{"formula": "Sc2Cd", "sg": "P63/mmc, no. 194", "xc": "DFT-HSE06", "volume [Å³ per atom]": 22.9}
{"formula": "Pt3CdAg", "sg": "P2/m, no. 10", "xc": "PET-MAD-S 1.6 (machine-learned potential)", "formation energy [eV per atom]": -0.14}
{"formula": "KAgPCl6", "sg": "C2, no. 5", "xc": "r2SCAN+SOC", "volume [Å³ per atom]": 27.6}
{"formula": "rhombohedral BiAlO3", "sg": "R3c, no. 161", "xc": "DFT-PBEsol", "bulk modulus [GPa]": 141}